Computed values

[r²SCAN+rVV10 with HSE06 band edges] cubic BAs(110) covered by pyrite-type PdAs2(110) (remark: this method failed a lab check: a barrier's change between two metals on one substrate): barrier height ΦBn = 1.58 eV, barrier height ΦBp = 0.17 eV
[r²SCAN with HSE06 band edges] YIn in contact with Ge(111) (remark: this method failed its lab check): barrier height ΦBn = 0.45 eV, barrier height ΦBp = 0.20 eV
[r²SCAN with HSE06 band edges] ScCu in contact with Si(110) (remark: this method failed its lab check): barrier height ΦBn = 0.30 eV, barrier height ΦBp = 0.82 eV
[r²SCAN+rVV10 with HSE06 band edges] tetragonal Sr3SiO5(110) covered by tetragonal V5Si3(101) (remark: this method failed a lab check: a barrier's change between two metals on one substrate): barrier height ΦBn = 2.09 eV, barrier height ΦBp = 3.52 eV